Computed values

crystal	symmetry	case	method	result
Al4P2AsSb	Pmm2	+2% uniaxial strain along [010], other dimensions held	GFN1-xTB (tight binding)	E_strained − E_unstrained 3.325 meV atom⁻¹; uniaxial tensile stress (negative in compression) 2.357 GPa
NbZn3 intermetallic	Pm-3m, no. 221	on the lattice of VZn3	SevenNet-0 (machine-learned potential)	G_VRH 55.14 GPa; modulus of elasticity (Hill average) 150.9 GPa; single-crystal elastic constant C11 262.0 GPa; single-crystal elastic constant C12 156.2 GPa; single-crystal elastic constant C44 56.68 GPa; ν_VRH 0.369